Calculated properties

Pd4La2GeSi3 (P-4m2, No. 115) | DFT (r2SCAN) | mean atoms-in-molecules (AIM) charge on La: 1.60 e | mean atoms-in-molecules (AIM) charge on Pd: -0.90 e | mean atoms-in-molecules (AIM) charge on Ge: -0.01 e | mean atoms-in-molecules (AIM) charge on Si: 0.14 e
AuPd4Mn (Cmmm, No. 65) | DFT (r2SCAN) | mean atoms-in-molecules (AIM) charge on Mn: 1.03 e | mean atoms-in-molecules (AIM) charge on Pd: -0.15 e | mean atoms-in-molecules (AIM) charge on Au: -0.45 e
Cs3IBr2 (P-3m1) | r²SCAN+rVV10 | mean atoms-in-molecules (AIM) charge on Cs: 0.83 e | mean atoms-in-molecules (AIM) charge on I: -0.81 e | mean atoms-in-molecules (AIM) charge on Br: -0.84 e
Hf4CAs2N (P-3m1, No. 164) | DFT (r2SCAN) | mean atoms-in-molecules (AIM) charge on Hf: 1.81 e | mean atoms-in-molecules (AIM) charge on C: -2.24 e | mean atoms-in-molecules (AIM) charge on As: -1.51 e | mean atoms-in-molecules (AIM) charge on N: -2.00 e
C14H17N5O (P-1) | r²SCAN+rVV10 | mean atoms-in-molecules (AIM) charge on C: 0.18 e | mean atoms-in-molecules (AIM) charge on H: 0.03 e | mean atoms-in-molecules (AIM) charge on O: -0.35 e | mean atoms-in-molecules (AIM) charge on N: -0.54 e
ReGd2O5 (P4/n, No. 85) | DFT (r2SCAN) | mean atoms-in-molecules (AIM) charge on Gd: 2.20 e | mean atoms-in-molecules (AIM) charge on Re: 1.95 e | mean atoms-in-molecules (AIM) charge on O: -1.27 e
AlRhNiY2 (Imm2, No. 44) | DFT (r2SCAN) | mean atoms-in-molecules (AIM) charge on Y: 1.57 e | mean atoms-in-molecules (AIM) charge on Ni: -1.62 e | mean atoms-in-molecules (AIM) charge on Rh: -2.22 e | mean atoms-in-molecules (AIM) charge on Al: 0.70 e
SnZnY (P6_3/mmc, No. 194) | DFT (r2SCAN) | mean atoms-in-molecules (AIM) charge on Y: 1.62 e | mean atoms-in-molecules (AIM) charge on Zn: -0.44 e | mean atoms-in-molecules (AIM) charge on Sn: -1.18 e
SnBi2Te4 (R-3m, No. 166) | r²SCAN+rVV10 | mean atoms-in-molecules (AIM) charge on Bi: 0.76 e | mean atoms-in-molecules (AIM) charge on Sn: 0.72 e | mean atoms-in-molecules (AIM) charge on Te: -0.56 e
Sn3InCa4 (Pmm2, No. 25) | DFT (r2SCAN) | mean atoms-in-molecules (AIM) charge on Ca: 1.37 e | mean atoms-in-molecules (AIM) charge on In: -1.22 e | mean atoms-in-molecules (AIM) charge on Sn: -1.42 e
Pu2H2IBr3 (P3m1, No. 156) | r²SCAN+rVV10 | mean atoms-in-molecules (AIM) charge on Pu: 1.80 e | mean atoms-in-molecules (AIM) charge on H: -0.57 e | mean atoms-in-molecules (AIM) charge on I: -0.54 e | mean atoms-in-molecules (AIM) charge on Br: -0.64 e
La2Pd3ZnGa4 (P-4m2) | DFT (r2SCAN) | mean atoms-in-molecules (AIM) charge on La: 1.59 e | mean atoms-in-molecules (AIM) charge on Pd: -1.02 e | mean atoms-in-molecules (AIM) charge on Zn: -0.17 e | mean atoms-in-molecules (AIM) charge on Ga: 0.02 e
C6H4Br2O (P2_1/c, No. 14) | r²SCAN+rVV10 | mean atoms-in-molecules (AIM) charge on C: 0.07 e | mean atoms-in-molecules (AIM) charge on H: 0.23 e | mean atoms-in-molecules (AIM) charge on O: -1.22 e | mean atoms-in-molecules (AIM) charge on Br: -0.07 e
InCu8Mg3 (R3m, No. 160) | DFT (r2SCAN) | mean atoms-in-molecules (AIM) charge on Mg: 1.57 e | mean atoms-in-molecules (AIM) charge on Cu: -0.60 e | mean atoms-in-molecules (AIM) charge on In: 0.05 e
Y3FeTe (P21/m) | r²SCAN+rVV10 | mean atoms-in-molecules (AIM) charge on Y: 1.17 e | mean atoms-in-molecules (AIM) charge on Fe: -1.73 e | mean atoms-in-molecules (AIM) charge on Te: -1.72 e
LaSr3Sb3 (Cc, No. 9) | r²SCAN+rVV10 | mean atoms-in-molecules (AIM) charge on Sr: 1.37 e | mean atoms-in-molecules (AIM) charge on La: 1.55 e | mean atoms-in-molecules (AIM) charge on Sb: -1.89 e